First-principles data

ZnPO3F (P-1) by r²SCAN => computed bandgap 4.84 eV
Rb3Bi2Br9 (P21/c) by HSE => computed bandgap 3.56 eV [measured: Rb3Bi2Br9 (orthorhombic, Pnma): band gap = 2.62 eV]
strontium fluorosilicate (SrSiF6) (R-3) by HSE => computed bandgap 9.91 eV
manganese diselenide (MnSe2) (Cmce) by r²SCAN+rVV10 => computed bandgap 0.00 eV